Calculated properties

formula	system	method	remark	decadic logarithm of the rate coefficient in s⁻¹ for reaction out of the adsorbed state at 250 °C
amorphous SiO₂ with 4.1×10¹⁴ OH/cm²	reaction O-H* + Hf(NMe2)4 → O-Hf(NMe2)3* + HNMe2 (Hf(NMe2)4 = tetrakis(dimethylamido)hafnium) at a full inhibitor layer of benzotriazole (bound by benzotriazole + OH* → C6H4N3* + H2O; 2.1 per nm²), less one molecule per cell,, 1.45 nm² cell, gas at 10 Pa	transition-state theory on ωB97M-V//r2SCAN+rVV10	not checked against measurements; one patch of a glass that a learned potential made; the reference layer relaxed to a lower form; the slab has a lower form; with estimated vibrations	9.3